Computed values

rock-salt magnesium oxide, Li–Na defect pair (Li_Mg–Na_Mg), charge -1, spin 1/2, about Cs symmetry, nucleus: Na with 6 O at 2.20 to 2.26 Å, part of the defect, 2.26 Å from the atom with the most spin | DD-PBE0 on HSE06 geometries (remark: HSE06, which gave the structure, may spread the hole too far) | quadrupole coupling eQVzz/h of ²³Na 3.17 MHz | net spin on the atom (in its Voronoi cell) 0.002 electrons